transition-state theory on optB88-vdW//r2SCAN+rVV10 predicts that the reaction O-H* + Ru(tmm)(CO)3 → O-Ru(CO)3(tmm·H)* (Ru(tmm)(CO)3 = tricarbonyl(trimethylenemethane)ruthenium) at a full inhibitor layer of HCOOH (bound by HCOOH + OH* → CHO2* + H2O; 1.4 per nm²), less one molecule per cell, on SiOCH model surface of methylated a-SiO2 (2.8 Si-CH3/nm², 1.4 OH/nm²) (in-plane cell area 1.45 nm², pressure of the gas 10 Pa) (remark: not checked against measurements; one patch of a glass that a learned potential made; the slab may have a lower form; with estimated vibrations) has a log10 of the forward rate constant from the adsorbed state (s⁻¹) at 250 °C of -11.3.